Calculated properties

beta-SiC, Fe_Si, charge +2, 2 unpaired electrons, no free-carrier scattering by r2SCAN + T-matrix and Boltzmann transport (remark: this method missed its lab check on dopants that give free carriers; the defect's scattering is probably a little low; leaves out scattering by the defect's spin or reorientation; may not be converged in the phonon mesh) → phonon thermal conductivity at room temperature and a defect density of 1 × 10¹⁷ cm⁻³ 504 W/mK, κL at room temperature with 1 × 10¹⁸ defects/cm³ 495 W/mK, lattice thermal conductivity (LTC) with 1 × 10^19 defects/cm^3 at room temperature 431 W/mK, lattice thermal conductivity at room temperature for a defect concentration of 1 × 10²⁰ cm⁻³ 266 W/mK, 300 K lattice thermal conductivity at a defect density of 1E21 cm-3 122 W/mK
pristine β-Ga2O3(010), F atom (bonded to 2 Ga of the surface) of reacted HF (split into F (on Ga) and H (on O)), coverage 0.73 per nm² by r2SCAN ΔSCF on r2SCAN+rVV10 geometries (remark: not checked against measurements; the surface is metastable, as it has a lower form; other products may be lower) → F 1s core-electron binding energy shift (ΔCEBE) relative to F bound to H in an isolated HF molecule -2.91 eV, initial-state contribution to the F 1s core-level shift relative to F bonded to H in gas-phase HF 0.70 eV, final-state effect on the F 1s core-electron binding energy shift from F bonded to H in gaseous HF -3.61 eV
Si0.5Ge0.5(100)-(2×1):Cl surface with one Cl bonded to each dimer atom, one impact of a neutral 5 eV H atom, incident along the normal, on a line that passes 0.53 Å from Cl 2.0 Å above the top and 1.22 Å from Ge at the top, slab at 0 K, depths below the host's highest atom, negative above it by r2SCAN molecular dynamics (remark: one trajectory, not a mean) → slab kinetic energy at 0.3 fs 0.00 eV, slab kinetic energy at 2.3 fs 0.00 eV, slab kinetic energy at 4.4 fs 0.00 eV, slab kinetic energy at 6.4 fs 0.01 eV, slab kinetic energy at 7.5 fs 0.02 eV, slab kinetic energy at 9.3 fs 0.14 eV
otherwise clean GaAs(001)-c(4×4)α, reaction AsH2C(CH3)3(g) + Cl* → AsHC(CH3)3* + HCl(g) (exchange with a surface group; the molecule's H atom bonds to the surface group's Cl atom, and the rest of the molecule stays on the surface) at a surface Ga atom, a neighbouring As bears H, the dimer is the middle one of its block, 1.28 nm² cell by transition-state theory on rev-vdW-DF2//r2SCAN+rVV10 (remark: not checked against measurements; the barrier may be largely the molecule's release from another site) → log10 k_ads→TS (k in s⁻¹) at 400 °C 2.5, log10 k_ads→TS (k in s⁻¹) at 550 °C 4.4, log10 k_ads→TS (k in s⁻¹) at 700 °C 5.8
clean m-HfO2(001), surface O atom (bonded to 2 Hf, and to C of the adsorbate; level with the adsorbate-free surface's top heavy atom) beside intact adsorbed HCOOH, coverage 0.95 per nm² by PBEsol ΔSCF on r2SCAN+rVV10 geometries (remark: its lab check passed, but had no case like this; the surface is metastable, as it has a lower form; at best metastable, as a reacted form is lower; a bond of the surface opens) → O 1s binding energy (referenced to the vacuum level of the adsorbate-free surface, calibrated to one measured line) 537.57 eV, EB(O 1s) − EB(substrate O 1s) 1.38 eV
hydroxylated α-cristobalite SiO2(101) (single silanols, 4.9 OH/nm²), band of the O-H stretch of weakly hydrogen-bonded OH bonded to Si (the lower in wavenumber of 2 such; 2 modes per cell) at the reacting site before the step O-H* + Mo(NMe2)4 → O-Mo(NMe2)3* + HNMe2, 1.6 nm² cell by r2SCAN+rVV10 (remark: not checked against measurements) → infrared intensity per cell for polarization perpendicular to the surface 36 km/mol
TiN [Fm-3m], adsorbed atomic F on the (100) surface, unreconstructed, with the step along [010], on the vicinal (501) surface with terraces 10.5 Å wide, one F per 8.4 Å of step, with F in the terrace's middle, bonded to 1 Ti of the terrace by PBEsol (remark: converged only to about 0.04 eV) → work function change relative to the clean surface 0.69 eV
an intermediate of the gas-phase protolysis RuCl2(CO)3 + N2H4 → Ru(NH2NH)Cl(CO)3 + HCl, singlet, whose only reacting bonds are the old H-N and the new Ru-N by ωB97X-D3(BJ) → separation of the hydrogen and chlorine atoms between which the reaction forms a bond 2.04 angstrom, Mayer bond order of the new H–Cl bond made by the reaction 0.23
amorphous oxide of In and Zn in the atomic ratio 1:1, In atom (bonded to 5 O at 2.07 to 2.42 Å), defect-free, quenched sample 7 by r2SCAN (remark: such values missed their lab check, which had only other elements; a learned potential made the glass) → C_Q (e²qQ/h) of ¹¹⁵In -182 MHz, asymmetry ηQ of the quadrupole coupling tensor 0.81
wurtzite AlN co-doped with Zn (8.33% of cation sites) and Ti (8.33% of cation sites), (0001) film at +1% biaxial strain, one quasi-random Al40Zn4Ti4N48 cell, uniform polarization reversal through the layered hexagonal structure by r2SCAN+rVV10 (remark: this method missed its lab check; real films switch at far lower fields) → forward intrinsic coercive field (maximum-slope estimate from the switching path) 27.4 MV/cm, Ec (intrinsic, max. path slope, backward) 26.7 MV/cm
β-Si3N4(0001) with 6.0 Si-H and 6.0 NH per nm², etch step (*N)2(*NH)SiH + HF(g) + HF(g) → (*N)(*NH)SiHF + *NH + HF(g) (HF breaking the Si-N back bond (to *N), with a second HF as the proton's relay), 1.50 nm² cell by transition-state theory on r2SCAN+rVV10 (remark: this method missed its lab check on barriers; the products lie above the transition state) → log10 of the elementary-step rate constant in s⁻¹ from the adsorbed state at T = 25 °C -2.7, log10 of the elementary-step rate constant in s⁻¹ from the adsorbed state at T = 250 °C 3.6, log10 of the elementary-step rate constant in s⁻¹ from the adsorbed state at T = 600 °C 7.0
acac adsorbed on Al/Cu-terminated θ-CuAl2(101), acac: acetylacetonate by r2SCAN+rVV10//rev-vdW-DF2 (remark: the same calculation in rev-vdW-DF2 missed its lab check) → ΔEf (vs. CH4(g), H2O(g), H2(g)) 3.88 eV
HCOOH(ads) on Ru(10-15) precovered with cyclopentadienyl (Cp) groups at 1.8 per nm², 1.69 nm² cell by rev-vdW-DF2 → shortest O-Ru distance (adsorbate O, surface Ru) 2.01 angstrom, shortest C-Ru distance (adsorbate C, surface Ru) 2.12 angstrom, maximum O-C bond length within the adsorbate 1.44 angstrom, length of the C–H bond in the adsorbed state 1.10 angstrom, length of the O–H bond in the adsorbed state 0.99 angstrom
sandwich of non-crystalline SiO2 between tungsten (110) slabs enriched in oxygen by 1.8 atoms per nm², W atom (bonded to 1 O at 2.16 Å and 8 W at 2.63 to 3.20 Å; 3.2 Å from the defect's centre; in the electrode's outer plane) at a W vacancy (in the electrode's outer plane) in a stack by r2SCAN (remark: one small model of the interface; the stack has a lower, rebuilt form) → Bader atomic charge QB(W) in the electronic ground state 0.13 e
hydroxylated SnO2(110) surface of rutile carrying 4.7 terminal plus 4.7 bridging OH per nm², Cl atom (in Cl5Si2; bonded to Si; one of 5 alike) of the adsorbed product of the step O-H* + Si2Cl6 → O-Si(SiCl3)Cl2* + HCl (SiCl3 = trichlorosilyl), coverage 0.78 per nm² by PBEsol ΔSCF on r2SCAN+rVV10 geometries (remark: not checked against measurements; the product may have lower forms) → Cl 2p3/2 core-electron binding energy shift (ΔCEBE) relative to Cl bound to Si in an isolated Si2Cl6 molecule -1.29 eV
bimolecular gas-phase exchange NbI5 + SiCl4 → NbClI4 + SiCl3I by transition-state theory with Eckart tunneling on PW6B95-D3(BJ)//ωB97X-D3(BJ) (remark: not checked against measurements) → log10 of the high-pressure-limit rate constant (cm³ molecule⁻¹ s⁻¹) at 100 °C -27.3, log10 of the high-pressure-limit rate constant (cm³ molecule⁻¹ s⁻¹) at 200 °C -24.8, log10 of the high-pressure-limit rate constant (cm³ molecule⁻¹ s⁻¹) at 300 °C -23.2, log10 of the high-pressure-limit rate constant (cm³ molecule⁻¹ s⁻¹) at 400 °C -22.0
gaseous SiMe3(NMe2), name: (dimethylamino)trimethylsilane (DMATMS) by G0W0@ωB97X-D3(BJ)//ωB97X-D3(BJ) → ionisation energy of occupied level 1, counted from the highest, degenerate levels grouped 8.4 eV, ionisation energy of occupied level 2, counted from the highest, degenerate levels grouped 10.9 eV, ionisation energy of occupied level 3, counted from the highest, degenerate levels grouped 11.8 eV, ionisation energy of occupied level 4, counted from the highest, degenerate levels grouped 12.9 eV, ionisation energy of occupied level 5, counted from the highest, degenerate levels grouped 13.7 eV, ionisation energy of occupied level 6, counted from the highest, degenerate levels grouped 14.1 eV
gaseous Sn(dmamp), name: (1-dimethylamino-2-methyl-2-propoxo)tin by binary-encounter-Bethe (BEB) theory on G0W0 levels//ωB97X-D3(BJ) (remark: not checked against measurements) → total electron-impact ionization cross section at 50 eV 25.3 Å², total electron-impact ionization cross section at 70 eV 26.4 Å², total electron-impact ionization cross section at 100 eV 25.3 Å², total electron-impact ionization cross section at 200 eV 19.8 Å², total electron-impact ionization cross section at 500 eV 11.5 Å², total electron-impact ionization cross section at 1000 eV 6.93 Å²
reaction Ir(EtCp)(chd)* + H* → Ir(chd)* + EtCpH* on Ir(211), EtCpH: 1-ethylcyclopentadiene, chd: 1,3-cyclohexadiene by RPBE//rev-vdW-DF2 (remark: an adsorbate's ring lies on the surface, and has nearly left its metal; close to its periodic image, so may depend on the cell's size; a lower path, on which other bonds change too, may exist; a much lower path may exist; only an estimate, as no saddle converged) → reaction barrier referenced to the separately adsorbed reactants 2.04 eV
amorphous In-Ga oxide (In:Ga = 1:1), In atom (with a share of the trapped electrons; neighbours O at 2.07, 2.14, 2.15 and 2.61 Å; nearest metal Ga at 2.65 Å; 1.69 Å from the defect) at an O vacancy with one H 3.2 Å away (charge -1; as H on metal; the missing O was bonded to 1 In and 2 Ga; the metals nearest to the vacant site are In at 1.7 Å, Ga at 1.7 Å, Ga at 2.2 Å, Ga at 2.6 Å and Ga at 3.5 Å) by r2SCAN (remark: such values missed their lab check, which had only other elements; a learned potential made the glass; metals trap two of the electrons, and in HSE06 such forms are almost never as stable as charge +1; includes a lasting rearrangement of the glass) → C_Q (e²qQ/h) of ¹¹⁵In -230 MHz, asymmetry ηQ of the quadrupole coupling tensor 0.36
BaF2 [#225], fluorite-type structure, in tension along [111], other stresses relaxed by r2SCAN (remark: this method missed its lab check) → ideal strength in tension (first peak of the true stress vs. strain curve) 6.16 GPa, σ_ideal/E 0.089
5.9 HCl nm⁻² on initially bare Si(111) with the (2×2) adatom–rest-atom reconstruction, 1.53 nm² cell by r2SCAN+rVV10 (remark: a rebuilt layer, which a real surface needn't reach; from a provisional projection) → average H–Si ICOHP of added H bonded to 1 Si -6.06 eV, ⟨ICOBI⟩(H–Si), added H, CN_Si = 1 0.94
substitutional Mn (Ni site) at the (101) twin boundary of NiSi in the MnP structure, 1.98 solute atoms per nm² by r2SCAN + Landauer transport (remark: this method missed its lab check on pure metals' clean boundaries; a lower structure may exist; the solute hardly binds there; the solute's site lies off the boundary plane; the functionals differ widely on the added resistance; what a magnetic solute adds depends strongly on the functional; may not be converged) → AR_↑ 2.64 fΩ m², spin-down RA product 4.10 fΩ m²
MoF6* → MoF5* + F* on Mo(321) precovered with 7.2 CO/nm², 1.11 nm² cell by harmonic transition-state theory on rev-vdW-DF2 (remark: this method missed its lab check on clean surfaces' barriers; the layer rearranges into a higher form than its reference, and a lower one may exist; an adsorbed state may be short-lived; may be too fast, as any rise to the separated fragments isn't counted) → log10 kf(200 °C) in s⁻¹ 9.1, log10 kf(300 °C) in s⁻¹ 9.4, log10 kf(400 °C) in s⁻¹ 9.6